First-principles data

MS-B86bl gives GaNiPdSc (space group F$\bar{4}$3m, cubic) an energy of formation of -0.7 eV/atom.
DFT (PBEsol) gives Sn$_2$TiIn$_3$O$_6$ (space group C2/m, monoclinic) an energy of formation of -1.4 eV/atom.